[r²SCAN] Mg2CrRh5B2 (P4/mbm), point defect Ga_B, sublattice concentration 1/8 (remark: not the ground state): energy of substitution = 1.4 eV